Calculated properties

## Sr2TeCl2 (space group P-3m1)
rev-vdW-DF2 results
electron band mass: 0.53 m0

## scandium dioxide (ScO2) (space group C2/m), +1.2% biaxial strain parallel to (001)
PBEsol results
electron band mass: 1.61 m0

## AsB5P2Sb2 (space group R3m), 12% unlike-species pairs, R3m ordering
r2SCAN results
electron band mass: 0.33 m0

## HfTeHI (space group R3m), +2.25% shear strain between [1-100] and [0001]
SOGGA11 results
remark: doubtful
electron band mass: 0.74 m0

## ordered GaP0.4As0.2Sb0.4 (space group I-4m2)
r2SCAN results
electron band mass: 0.07 m0

## ordered In0.75Al0.25P0.75As0.25 (space group P3m1), -2.25% biaxial strain parallel to (0001)
r2SCAN+D4 results
electron band mass: 0.11 m0

## ordered PbSnMg0.5Cd0.5S3 (space group C2)
TASK results
remark: doubtful
electron band mass: 0.37 m0

## Br2IPb (space group C2/m)
HSE06+D3 results
electron band mass: 0.89 m0

## orthorhombic germanium(II) sulfide (space group Pnma), +1.8% shear deformation between [010] and [001]
r2SCAN+rVV10 results
remark: doubtful
electron band mass: 0.29 m0

## CH4N2Se (space group Pmc2_1)
r2SCAN results
electron band mass: 1.89 m0

## ordered WSe0.25Te1.75 (space group P3m1)
r2SCAN+rVV10 results
electron band mass: 0.48 m0

## zincblende beryllium telluride, -2.4% [110] uniaxial strain
HSE06 results
electron band mass: 0.34 m0

## O5SeSn (space group C2/c)
BEEF-vdW results
electron band mass: 0.46 m0

## HfZr2S5Te (space group P1), +1% biaxial strain in the (001) plane
rev-vdW-DF2 results
remark: doubtful
electron band mass: 0.61 m0

## Pb4Hg3S6Se (space group R3m)
r2SCAN results
electron band mass: 0.14 m0

## B2CaF8 (space group P-3m1), +1.6% biaxial strain parallel to (0001)
LDA results
electron band mass: 1.00 m0